Simulation summary

With DFT-r2SCAN, we obtain for Sc7Ga2Te2 (scandium gallium telluride) [#44] a bulk modulus of 72 GPa. Calculations on RbLiS (rubidium lithium sulfide) [#129] with r2SCAN+rVV10 yield a bulk modulus of 29 GPa.